formula & system & theory & remark & result \\
\hline
gaseous Cu(OMe)2 & name: dimethoxocopper & B2GP-PLYP-D3(BJ)//ωB97X-D3(BJ) & not checked against measurements; the double hybrid and the other functionals disagree; an electronic state is unsure & vertical detachment energy of the anion 3.73 eV \\
gaseous CoFCl2 & name: dichlorofluorocobalt & B2GP-PLYP-D3(BJ)//ωB97X-D3(BJ) & not checked against measurements; not a one-electron transition, so may not be a spectrum's first strong band & vertical detachment energy of the anion 4.93 eV \\
gaseous MoO(Me-amd)2 & name: bis(N,N'-dimethylacetamidinato)oxomolybdenum & B2GP-PLYP-D3(BJ)//ωB97X-D3(BJ) & not checked against measurements; the ion is at best metastable & vertical detachment energy of the anion 0.26 eV \\
gaseous Sn(allyl)Cl3 & name: (allyl)trichlorotin & B2GP-PLYP-D3(BJ)//ωB97X-D3(BJ) & not checked against measurements; not a one-electron transition, so may not be a spectrum's first strong band & vertical detachment energy of the anion (weakly bound fragments) 4.60 eV \\
gaseous AsI2 & name: arsenic diiodide & ωB97M-V//ωB97X-D3(BJ) & not checked against measurements; a ground state's spin is unsure; probably a little low, as the bonds to iodine come out too short & vertical detachment energy of the anion 2.14 eV \\
gaseous TiOI & name: iodooxotitanium & PBE0-D3(BJ)//ωB97X-D3(BJ) & not checked against measurements; probably a little low, as the bonds to iodine come out too short & vertical detachment energy of the anion 1.72 eV \\
gaseous IrClBr3 & name: tribromochloroiridium & CCSD(T)//ωB97X-D3(BJ) & not checked against measurements & vertical detachment energy of the anion 4.62 eV \\
gaseous CF3C≡CF & name: tetrafluoropropyne & PBE0-D3(BJ)//ωB97X-D3(BJ) & not checked against measurements & vertical detachment energy of the anion 2.68 eV \\
gaseous WH2Cl3 & name: trichlorodihydridotungsten & CCSD(T)//ωB97X-D3(BJ) & not checked against measurements & vertical detachment energy of the anion 3.16 eV \\
gaseous HfBr(NMe2)3 & name: bromotris(dimethylamido)hafnium & ωB97M-V//ωB97X-D3(BJ) & not checked against measurements; the ion is at best metastable & vertical detachment energy of the anion 0.97 eV \\
gaseous Ru(acac) & name: (acetylacetonato)ruthenium & B2GP-PLYP-D3(BJ)//ωB97X-D3(BJ) & not checked against measurements; not a one-electron transition, so may not be a spectrum's first strong band & vertical detachment energy of the anion 0.84 eV \\
gaseous SnMe3(dmae) & name: (2-dimethylaminoethoxo)trimethyltin & B2GP-PLYP-D3(BJ)//ωB97X-D3(BJ) & not checked against measurements; the ion is at best metastable & vertical detachment energy of the anion 1.35 eV \\
gaseous CH2ClBr & name: bromochloromethane & PBE0-D3(BJ)//ωB97X-D3(BJ) & not checked against measurements; not a one-electron transition, so may not be a spectrum's first strong band & vertical detachment energy of the anion (weakly bound fragments) 3.50 eV \\
gaseous BaI & name: barium monoiodide & ωB97M-V//ωB97X-D3(BJ) & not checked against measurements; probably a little low, as the bonds to iodine come out too short & vertical detachment energy of the anion 1.06 eV \\
gaseous Et2S2 & name: diethyl disulfide & CCSD(T)//ωB97X-D3(BJ) & not checked against measurements; spin-contaminated & vertical detachment energy of the anion 1.78 eV \\
gaseous ReO3H & name: hydridotrioxorhenium & ωB97M-V//ωB97X-D3(BJ) & not checked against measurements; unsure, as CCSD(T) disagrees & vertical detachment energy of the anion 2.29 eV \\
gaseous RhI4 & name: rhodium tetraiodide & PBE0-D3(BJ)//ωB97X-D3(BJ) & not checked against measurements; a ground state's spin is unsure; probably a little low, as the bonds to iodine come out too short & vertical detachment energy of the anion 3.99 eV \\
gaseous Ta(O)H(OiPr)2 & name: hydridodiisopropoxooxotantalum & PBE0-D3(BJ)//ωB97X-D3(BJ) & not checked against measurements; the ion is at best metastable & vertical detachment energy of the anion 0.87 eV \\
gaseous SnMe3(CF3) & name: trimethyl(trifluoromethyl)tin & r2SCAN-D4//ωB97X-D3(BJ) & not checked against measurements; the ion is at best metastable & vertical detachment energy of the anion 1.55 eV \\
gaseous FNO2 & name: nitryl fluoride & ωB97M-V//ωB97X-D3(BJ) & not checked against measurements; spin-contaminated & E(neutral) − E(anion) at the optimised anion geometry (strongly stretched) 3.75 eV \\
gaseous BF(OH2) & name: aquafluoroboron & r2SCAN-D4//ωB97X-D3(BJ) & not checked against measurements & vertical detachment energy of the anion (weakly bound fragments) 1.47 eV \\
gaseous MoCl(NCMe) & name: (acetonitrile)chloromolybdenum & PBE0-D3(BJ)//ωB97X-D3(BJ) & not checked against measurements & vertical detachment energy of the anion 1.70 eV \\
gaseous RhMe & name: methylrhodium & ωB97M-V//ωB97X-D3(BJ) & not checked against measurements & vertical detachment energy of the anion 0.78 eV \\
gaseous Mo(EtCp)(NO) & name: (ethylcyclopentadienyl)(nitrosyl)molybdenum & PBE0-D3(BJ)//ωB97X-D3(BJ) & not checked against measurements & vertical detachment energy of the anion 1.49 eV \\